Calculated properties

At the r²SCAN level, Rb2MgMnF6 (Fm-3m, #225) (collinear AFM, moments changing sign from one (111) plane to the next) shows a volume of 14.2 Å³ per atom.